First-principles data

## A-site-ordered perovskite LaRu4Cu3O12, S substituting for O, sublattice concentration 1/24
TM results
remark: doubtful: it includes the strain energy of another functional's geometry
substitution energy E_sub: 2.16 eV

## wolframite-type InVO4 (P2/c), Bi substituting for In, 1 in 4
r2SCAN meta-GGA results
substitution energy E_sub: 1.43 eV

## MgGa2Te4 (I-4), Bi substituting for Mg, sublattice concentration 1/5
PET-OMat-S (machine-learned potential) results
substitution energy E_sub: 2.18 eV

## CdI2-type SiS2, vanadium substituting for Si, sublattice concentration 1/9
optPBE-vdW results
substitution energy E_sub: -0.45 eV

## Li2GeZrSe4 (P2/m), Sb substituting for Se (next to 1 Ge, 3 Li and 2 Zr), 1 in 16
r2SCAN+SOC results
remark: doubtful: it includes the strain energy of another functional's geometry
substitution energy E_sub: 2.45 eV

## Ir2Cu3Al5 (C2/m), Zn substituting for Cu (10-fold site), 1 in 12
DFT (PBEsol) results
substitution energy E_sub: 0.19 eV

## HfPdCuGa (F-43m), Zr substituting for Hf, sublattice concentration 1/8
HSE06 hybrid DFT results
substitution energy E_sub: -0.18 eV

## HfPtSi (Pnma), Zr substituting for Hf, 1 in 8
PET-OMAD-S+D3(BJ) (machine-learned potential) results
substitution energy E_sub: -0.21 eV

## Ag2In2STe3 (C2), P substituting for S, sublattice concentration 1/4
MACE-MPA-0 (machine-learned potential) results
substitution energy E_sub: 0.97 eV

## chalcopyrite AgAlS2, W substituting for Al, sublattice concentration 1/10
DFT-LDA results
remark: doubtful: it includes the strain energy of another functional's geometry
substitution energy E_sub: 4.57 eV

## La8AsSe4S3 (R-3m), Sr substituting for La (next to 3 S and 3 Se), sublattice concentration 1/16
r2SCAN+SOC results
remark: doubtful: it includes the strain energy of another functional's geometry
substitution energy E_sub: 0.11 eV

## HfZr2CN2 (I4/mmm), P substituting for C, sublattice concentration 1/5
r2SCAN meta-GGA results
substitution energy E_sub: 1.51 eV

## InGa5P4As2 (C222), S substituting for As, sublattice concentration 1/4
HSE06 hybrid DFT results
remark: doubtful: it includes the strain energy of another functional's geometry
substitution energy E_sub: 0.87 eV

## Ca2Zn4Ga3Al (C222), Ge substituting for Ga (5-fold site), sublattice concentration 1/9
PET-MAD-S 1.6 (machine-learned potential) results
substitution energy E_sub: -0.12 eV

## Ba2ZnNAs (P2_1/m), Al substituting for Zn, sublattice concentration 1/8
DFT (PBEsol) results
substitution energy E_sub: -0.39 eV

## ScCuZnAl (F-43m), Mn substituting for Sc, sublattice concentration 1/8
HSE06 hybrid DFT results
remark: doubtful: it includes the strain energy of another functional's geometry
substitution energy E_sub: 1.48 eV

## Ni6In2C (P4/mmm), Ge substituting for C, sublattice concentration 1/4
HSE06 hybrid DFT results
substitution energy E_sub: 0.48 eV

## Fe4TiSi3 (P4/mmm), As substituting for Si (site 1 of 3), 1 in 12
DFT (PBEsol) results
substitution energy E_sub: 1.97 eV

## Sc3Cu4Si4 (C2/m), Ge substituting for Si (3-fold site), 1 in 12
SevenNet-0 (machine-learned potential) results
substitution energy E_sub: 0.05 eV

## YPd6Ga4 (P-6m2), Zn substituting for Ga (9-fold site), sublattice concentration 1/12
HSE06 hybrid DFT results
remark: doubtful: it includes the strain energy of another functional's geometry
substitution energy E_sub: 0.69 eV

## WMoS2Se2 (Pmn21), Sc substituting for W, 1 in 4
MACE-MPA-0 (machine-learned potential) results
remark: doubtful: it includes the strain energy of another functional's geometry
substitution energy E_sub: -1.15 eV

## Sn7Si9 (Cm), As substituting for Si (site 3 of 9), sublattice concentration 1/27
DFT-LDA results
remark: doubtful: it includes the strain energy of another functional's geometry
substitution energy E_sub: 0.09 eV

## Zn5SSe2Te2 (Cm), P substituting for Se (site 1 of 2), sublattice concentration 1/6
vdW-DF3-opt2 results
remark: doubtful: it includes the strain energy of another functional's geometry
substitution energy E_sub: 1.49 eV

## Cd2HgZnS4 (Pm), In substituting for Hg, sublattice concentration 1/4
DFT-LDA results
remark: doubtful: it includes the strain energy of another functional's geometry
substitution energy E_sub: -0.12 eV